Computed values

At the LDA+U level, CaCu2Se2 (P-3m1) shows a harmonic mean of the directional hole effective masses of 0.246 m_0.

At the PET-MAD-S 1.6 (machine-learned potential) level, hexagonal tungsten disilicide (#180) (+0.8% uniaxial strain along [1-100]) shows an E$_{strained}$ − E$_{unstrained}$ of 1.025 meV/atom and a tension-positive uniaxial stress of 3.032 GPa.

At the DFT (PBEsol) level, monoclinic SnGe$_{5}$SeTe$_{5}$ (#6) (remark: doubtful: the gap is so narrow that the bands may be inverted) shows a harmonic mean of the directional hole effective masses of 0.085 m_0.

According to DFT (r2SCAN), SrCaNb2O6 (Pmn21) (+2.25% uniaxial strain along [010], other dimensions held) has an average nearest-neighbor distance of 2.135 Å, a minimum first-shell distance around Sr of 2.560 Å and a maximum first-shell Sr–neighbour separation r$_{max}$ of 2.792 Å.

According to DFT (PBEsol), Ti5Ta (Amm2) has an atomic volume of 17 Å³/atom.

At the PET-MAD-S 1.6 (machine-learned potential) level, CuIn5 (P4/mmm) (-1.5% biaxial strain in the (100) plane) shows an atomic volume of 23 Å³/atom.

According to BLYP, Sc3HfZn4 (P4/mmm) has a formation energy of -0.3 eV/atom.

At the DFT (r2SCAN) level, corundum-type vanadium(III) oxide (#167) (-0.5% biaxial strain in the (11-20) plane) shows a D(E) averaged from about 0.2 eV below to about 0.2 eV above E$_{F}$ of 0.515 states/eV per atom, a spin polarization around the Fermi energy of 100 %, a highest spin magnetic moment among all atomic sites of 1.904 μB, an E$_{strained}$ − E$_{unstrained}$ of 0.295 meV/atom and a mean in-plane normal stress in the tension-positive convention of -0.596 GPa. Experiment gives unstrained V2O3 (R-3c) an ordered moment of 1.2 μB (for V).